Computed values

Formula	System	Functional	Remark	Result
gaseous AlMe(NH2)2⁺	doublet, cation of: diamido(methyl)aluminium	ωB97X-D3(BJ)	-	zero-point energy E_ZP 2.351 eV
ligand dissociation step Al(N(CH₃)₂)(C₂H₅)_ads → Al(N(CH₃)₂)_ads + C₂H₅_ads on the Al-terminated Al₃Ti(110) slab	-	RPBE//rev-vdW-DF2	the top lies below the separated reactants or products	forward activation barrier from the adsorbed reactant 0.77 eV
gaseous CaH2	name: calcium dihydride	binary-encounter-Bethe (BEB) theory on Hartree-Fock orbitals with an ωB97M-V threshold	not checked against measurements	maximum total electron-impact ionization cross section 6.01 Å²; E(σ_max) for electron-impact ionization 40 eV
hydrogen-passivated (2×1) reconstruction of the silicon (001) surface, outside the reaction site	reaction SiH3CH3(g) → SiH3* + CH3* (dissociative adsorption; SiH3 goes to the Ge atom and CH3 to the Si atom) at the two atoms of one dimer (bare Si and bare Ge), in-plane supercell area 2.36 nm²	transition-state theory on ωB97M-V//r²SCAN+rVV10	r2SCAN+rVV10 missed its lab check on barriers	log10 of the rate constant in s⁻¹ from the adsorbed state at 800 °C 5.2; log10 of the rate constant in s⁻¹ from the adsorbed state at 1000 °C 6.3
amorphous Al2O3 with 7.2 F per nm²	(dimethylamino)trimethylsilane adsorbed, 1.11 nm² cell	transition-state theory on optB88-vdW//r²SCAN+rVV10	not checked against measurements; one patch of a glass that a learned potential made; the slab has a lower form	Arrhenius E_a for molecular desorption at 250 °C 1.87 eV; base-10 logarithm of the rate constant for desorption of the intact molecule in s⁻¹ at 150 °C -2.5; base-10 logarithm of the rate constant for desorption of the intact molecule in s⁻¹ at 250 °C 1.8; base-10 logarithm of the rate constant for desorption of the intact molecule in s⁻¹ at 350 °C 4.7; base-10 logarithm of the rate constant for desorption of the intact molecule in s⁻¹ at 450 °C 6.7
solid Zr(C9H18NO)3(NMe2) (C9H18NO has SMILES CC(C)(C)N=C([O-])C(C)(C)C)	type: molecular crystal, space group: P21/c, Z (primitive): 4, model: ordered (actual crystal disordered)	r²SCAN-D4//rev-vdW-DF2	the same calculation in rev-vdW-DF2 missed its lab check on differences between like compounds	electronic sublimation energy (no vibrational corrections) 134.0 kJ/mol; ΔH_sub(298 K) estimated as ΔE_static − 2RT 129.1 kJ/mol; DFT-D4 dispersion term in the electronic sublimation energy 101.1 kJ/mol
electron-impact cracking of GaH(NH₃) gas to Ga(NH₃)⁺ + H + 2e⁻	-	CCSD(T)//ωB97X-D3(BJ)	not checked against measurements	E_th (thermochemical, 0 K) 7.82 eV
In-Ga-Zn oxide (amorphous, 4:2:3 metal atomic ratio)	Zn atom (bonded to 4 O; 2.83 Å from the defect) at an O vacancy holding one H (charge +1; as H on metal; the missing O was bonded to 3 In; nearest metals In at 2.0 Å, In at 2.5 Å, Zn at 2.8 Å, In at 2.9 Å and In at 3.3 Å)	LAK on r²SCAN geometries	such values missed their lab check; a learned potential made the glass	⁶⁷Zn quadrupole coupling C_Q (eQV_zz/h) -20.3 MHz
pristine Ru(0001)	one impact of a neutral 15 eV Ar atom, at normal incidence, aiming point 0.1 Å from the center of the largest gap between surface atoms, line of incidence 1.46 and 1.58 Å from two surface Ru atoms, substrate at 0 K, depths relative to the highest substrate atom, positive into the substrate	r²SCAN molecular dynamics	one trajectory, not a mean	shortest projectile–atom distance in the 1.3 fs snapshot 4.16 Å; shortest projectile–atom distance in the 8.9 fs snapshot 3.55 Å; shortest projectile–atom distance in the 16.6 fs snapshot 2.98 Å; shortest projectile–atom distance in the 24.4 fs snapshot 2.44 Å; shortest projectile–atom distance in the 33.1 fs snapshot 1.98 Å; shortest projectile–atom distance in the 39.9 fs snapshot 1.83 Å
gaseous Ru(dmbd)(CO)3	10 Pa in 100 Pa of N2, dmbd: 2,3-dimethylbutadiene	unimolecular rate theory on CCSD(T)//PBE0-D3(BJ)	the same calculation in ωB97M-V missed its lab check on main-group rates	decadic logarithm of the maximum total rate coefficient for single-step unimolecular decomposition in s⁻¹ at 100 °C -4.7; decadic logarithm of the maximum total rate coefficient for single-step unimolecular decomposition in s⁻¹ at 200 °C 0.2; decadic logarithm of the maximum total rate coefficient for single-step unimolecular decomposition in s⁻¹ at 300 °C 3.4; decadic logarithm of the maximum total rate coefficient for single-step unimolecular decomposition in s⁻¹ at 400 °C 5.5; T(k_tot,upper = 0.01 s⁻¹) for one-step unimolecular decomposition 150 °C
In-Ga-Zn oxide (amorphous, 2:1:1 metal atomic ratio)	O atom (neighbours Ga at 1.82 Å (which has 4 O), In at 2.11 Å (5 O), In at 2.23 Å (6 O)), defect-free, melt-quenched sample 1, broadened by 1 eV, energy scale aligned to the experimental peak of ZnO	LAK with a full core hole on r²SCAN geometries	such values missed their lab check; a learned potential made the glass	onset energy of the oxygen K-edge NEXAFS spectrum at the 0.25 Mb level 531.81 eV; centre of gravity of the oxygen K-edge X-ray absorption spectrum over 528–548 eV 538.33 eV; O K-edge NEXAFS peak position (1st of 2) 534.0 eV; O K-edge XAS peak position (peak 2 of 2) 536.7 eV
B-Nb₂O₅	arsenic-for-niobium substitution (As_Nb)	r²SCAN with HSE06 band edges	such peaks were too low in GaN	vertical emission energy for radiative hole capture by the -2 state 1.94 eV
the gas-phase dissociation SiH2(C2H4) → SiH(C2H4) + H	-	B2GP-PLYP-D3(BJ)//ωB97X-D3(BJ)	not checked against measurements	bond dissociation energy at 0 K 3.82 eV
bilayer of H-MoSTe (S-Mo-Te from the bottom) on MoSe2 in AbA BcB stacking	site letters run upward, cations lowercase and anions uppercase, layers constrained to equal in-plane lattice constants	optB86b-vdW	not checked against measurements	ΔV (top vacuum − bottom vacuum) 1289.8 mV; rigid-layer shear mode frequency 19.3 cm^-1; interlayer breathing frequency ω_LB in the rigid-layer model 30.6 cm^-1
F on O's site in amorphous In-Ga oxide (In:Ga = 1:1)	at an O site originally bonded to Ga at 1.88 Å, Ga at 1.90 Å, In at 2.18 Å, Fermi level at the conduction band minimum, against ½F2 and ½O2	HSE06	a learned potential made the glass; not checked against measurements; one site in one model; may include the glass's own relaxation	E_f (q = +1) -0.34 eV; E_f (q = -1) 0.98 eV
thermal ALD, film: NbSi₂, starting surface: NbSi₂(10-12), Si-terminated, pulse sequence: NbI₅, SiH₃Cl	doses: 10 Pa for 2 s then 100 Pa for 10 s, with 5 s purges	a mean-field microkinetic model on RPBE//rev-vdW-DF2 (worse than guessing on published processes)	this model missed its lab check; saturation is unsure, as dense layers rebuild the surface; etching; that may be false, as this functional puts deposition too far uphill; the amount may depend on the film's assumed reach	net per-cycle Nb growth at 200 °C -5.0 atoms/nm²; net per-cycle Si growth at 200 °C -10 atoms/nm²; net per-cycle Nb growth at 300 °C -5.0 atoms/nm²; net per-cycle Si growth at 300 °C -10 atoms/nm²; net per-cycle Nb growth at 400 °C -5.0 atoms/nm²; net per-cycle Si growth at 400 °C -10 atoms/nm²